Computed values

When MnFe7B4 [Cmm2] is calculated with DFT-PBE, the net magnetization is 1.01 μB/atom.

When alpha-cesium lead bromide (ε_[110] = -1%, uniaxial) is calculated with DFT-PBE, the E_strain is 0.202 meV/atom and the uniaxial stress (tension positive) is -0.145 GPa.

We ran DFT-PBE on Ta2NbWO8 [C2/m] ((001) plane strained biaxially by +1.2%) and found that its mean atomic volume is 11.9 A^3/atom.

When Pd2Ge [P63/mmc] (at 10 GPa) is calculated with DFT-PBEsol, the mean atomic volume is 13.9 A^3/atom.